Simulation summary

InCuPd₂Sc₄ (space group R-3m), (10-10) facet, 6.8-Å-thick slab
functional: r²SCAN
calculated energy gap: 0.0 eV

YAsTe (space group P4/nmm)
functional: AM05
mean density of states in a window of roughly ±0.4 eV centred on EF: 0.338 states/eV per atom

Mo₃NbS₂Se₆ (space group P-6m2), Te incorporated on the Se sublattice (Te_Se) (site 3 of 3), 1 out of 18
functional: r²SCAN
mean density of states in a window of roughly ±0.4 eV centred on EF: 0.191 states/eV per atom

Ni₃TlO₆ (space group C2/m), (010) facet, 16.9-Å-thick slab
functional: r²SCAN
net magnetic moment μ: 0.1 μ_B/atom

HfSi2C3 (space group Imm2), La substituting for Hf, 1 in 9
functional: HSE06
calculated largest spacing between adjacent energy levels near the Fermi level: 0.382 eV
calculated energy of the lowest unoccupied state relative to the highest occupied state: 0.000 eV

Fe₆ScGe₄ (space group R-3m), (0001) facet, 13.1-Å-thick slab
functional: PET-OMat-S (machine-learned potential)
remark: not the ground state
γ_surf: 1.3 J m-2

Au₂RhY (space group I-4m2), (100) facet, 6.2-Å-thick slab
functional: LDA
calculated energy gap: 0.0 eV

In₂Sr₃As₄ (space group C2/m)
functional: r²SCAN
V/N: 30 Å^3/atom

Cu₂Pt₃Ti (space group P2/m)
functional: r2SCAN+SOC
V/N: 14 Å^3/atom

Ga₃Ni₄Mg (space group R-3m), (10-10) facet, 4.7-Å-thick slab
functional: HSE06
calculated energy gap: 0.0 eV

fcc Ir (space group Fm-3m), Mo substituting for Ir, 1 in 27
functional: GGA-PBEsol
mean density of states in a window of roughly ±0.4 eV centred on EF: 0.809 states/eV per atom

U₃H₂O₁₀ (space group P-1), F incorporated on the O sublattice (F_O) (site 5 of 5), 1 out of 20
functional: HSE06
remark: doubtful
calculated largest spacing between adjacent energy levels near the Fermi level: 2.370 eV